Computed values

amorphous InGaZnO4, Zn atom (bonded to 4 O; 3.54 Å from the defect) at interstitial H (charge -1; as H on metal; nearest metals Zn at 1.6 Å, Ga at 1.7 Å, Zn at 3.0 Å, Zn at 3.2 Å and Ga at 3.3 Å) / DFT (r2SCAN) (remark: such values missed their lab check; a learned potential made the glass; usually not the lowest form at this charge) / zinc-67 quadrupolar coupling C_Q: -17.9 MHz / quadrupolar asymmetry parameter ηQ: 0.62
amorphous In-Zn oxide (In:Zn = 1:3), Zn atom (bonded to 5 O; 2.54 Å from the defect) at an O vacancy holding two H (charge +2; as one H on metal and a hydroxyl; the missing O was bonded to 1 In and 3 Zn; nearest metals Zn at 2.0 Å, Zn at 2.3 Å, Zn at 2.4 Å, In at 2.4 Å and Zn at 3.2 Å) / DFT (r2SCAN) (remark: such values missed their lab check; a learned potential made the glass) / zinc-67 quadrupolar coupling C_Q: 9.8 MHz / quadrupolar asymmetry parameter ηQ: 0.52
In-Ga-Zn oxide (amorphous, 1:1:4 metal atomic ratio), Zn atom (bonded to 4 O; 3.20 Å from the defect) at interstitial H (charge -1; as a hydroxyl; nearest metals In at 2.5 Å, Zn at 2.7 Å, Zn at 2.7 Å, Zn at 2.7 Å and Zn at 2.7 Å) / LAK on r2SCAN geometries (remark: such values missed their lab check; a learned potential made the glass; metals trap two of the electrons, and in HSE06 such forms are almost never as stable as charge +1; includes a lasting rearrangement of the glass) / zinc-67 quadrupolar coupling C_Q: 15.1 MHz
In-Ga-Zn oxide (amorphous, 4:2:3 metal atomic ratio), Zn atom (bonded to 4 O; 2.64 Å from the defect) at interstitial H (charge +1; as a hydroxyl; nearest metals Zn at 2.4 Å, Zn at 2.5 Å, Zn at 2.6 Å, In at 2.8 Å and In at 3.6 Å) / DFT (r2SCAN) (remark: such values missed their lab check; a learned potential made the glass; includes a lasting rearrangement of the glass) / zinc-67 quadrupolar coupling C_Q: 18.1 MHz / quadrupolar asymmetry parameter ηQ: 0.40
In-Ga-Zn oxide (amorphous, 1:3:6 metal atomic ratio), Zn atom (with a share of the trapped electrons; neighbours O at 1.92, 2.17 and 2.19 Å; nearest metal Ga at 2.45 Å; 1.56 Å from the defect) at an O vacancy (charge 0; the missing O was bonded to 1 Ga and 2 Zn; nearest metals Zn at 1.6 Å, Ga at 1.6 Å, Zn at 2.2 Å, Zn at 2.6 Å and Ga at 3.3 Å) / HSE06 on r2SCAN geometries (remark: such values missed their lab check; a learned potential made the glass) / zinc-67 quadrupolar coupling C_Q: -29.0 MHz / quadrupolar asymmetry parameter ηQ: 0.81
amorphous In-Ga-Zn oxide (In:Ga:Zn = 1:3:2), Zn atom (neighbours O at 1.85, 1.90 and 1.93 Å; nearest metal Ga at 3.11 Å; 2.38 Å from the defect) at interstitial H (charge +1; as a hydroxyl; nearest metals Zn at 2.4 Å, Ga at 2.4 Å, In at 2.7 Å, Zn at 3.1 Å and In at 3.1 Å) / LAK on r2SCAN geometries (remark: such values missed their lab check; a learned potential made the glass) / zinc-67 quadrupolar coupling C_Q: 52.7 MHz / quadrupolar asymmetry parameter ηQ: 0.34
In-Ga-Zn oxide (amorphous, 2:1:1 metal atomic ratio), Zn atom (bonded to 4 O; 2.95 Å from the defect) at an O vacancy holding one H (charge +1; as H on metal; the missing O was bonded to 2 In, 1 Ga and 1 Zn; nearest metals In at 2.1 Å, Zn at 2.2 Å, In at 2.2 Å, Ga at 2.5 Å and Zn at 3.0 Å) / DFT (r2SCAN) (remark: such values missed their lab check; a learned potential made the glass) / zinc-67 quadrupolar coupling C_Q: 22.8 MHz / quadrupolar asymmetry parameter ηQ: 0.74
In-Ga-Zn oxide (amorphous, 3:1:2 metal atomic ratio), Zn atom (bonded to 4 O at 1.95 to 2.07 Å), pristine, quenched model 7 / HSE06 on r2SCAN geometries (remark: such values missed their lab check; a learned potential made the glass) / zinc-67 quadrupolar coupling C_Q: -15.0 MHz
In-Ga-Zn oxide (amorphous, 1:2:1 metal atomic ratio), Zn atom (bonded to 4 O at 1.89 to 2.10 Å), pristine, quenched model 2 / LAK on r2SCAN geometries (remark: such values missed their lab check; a learned potential made the glass) / zinc-67 quadrupolar coupling C_Q: 23.0 MHz
In-Ga-Zn oxide (amorphous, 5:1:6 metal atomic ratio), Zn atom (bonded to 4 O; 3.29 Å from the defect) at an O vacancy holding two H (charge 0; as two H on metals; the missing O was bonded to 1 In and 3 Zn; nearest metals Zn at 1.9 Å, Zn at 1.9 Å, In at 2.1 Å, Zn at 2.2 Å and In at 3.6 Å) / HSE06 on r2SCAN geometries (remark: such values missed their lab check; a learned potential made the glass; the sign means little, as η is near 1) / zinc-67 quadrupolar coupling C_Q: 12.5 MHz